First-principles data

Calculations on an O atom (bonded to 1 In and 3 Zn; 2.73 Å from the defect) at an O vacancy holding one H (charge +1; as H on metal; the missing O was bonded to 1 In, 1 Ga and 1 Zn; nearest metals Zn at 1.9 Å, In at 2.1 Å, Ga at 2.7 Å, Zn at 3.4 Å and Zn at 3.4 Å) in InGaZnO₄ in a low-density amorphous state at 5.53 g/cm³ with HSE06 on r2SCAN geometries (remark: such values missed their lab check; a learned potential made the glass; includes a lasting rearrangement of the glass) yield a ¹⁷O quadrupole coupling C_Q (eQV_zz/h) of -1.71 MHz.